- ζ-diniobium pentoxide, Na-for-Nb substitution: r²SCAN dNN(Na–O) at q = 0 2.16 angstrom, distance of the Na atom from the lattice site, charge 0 0.23 angstrom, dNN(Na–O) at q = -4 2.14 angstrom, distance of the Na atom from the lattice site, charge -4 0.11 angstrom